Calculated properties

compound  space group  functional  result
Sr2ZnSi3  Fmmm  r2SCAN meta-GGA  nearest neighbours (Si–Si) 2.37 Å; nearest neighbours (Zn–Si) 2.38 Å; nearest neighbours (Sr–Si) 3.30 Å; nearest neighbours (Sr–Zn) 3.35 Å
C17H14ClNO5  #2  r2SCAN+rVV10  nearest neighbours (H–N) 1.03 Å; nearest neighbours (C–H) 1.08 Å; nearest neighbours (C–O) 1.21 Å; nearest neighbours (C–C) 1.33 Å; nearest neighbours (C–Cl) 1.74 Å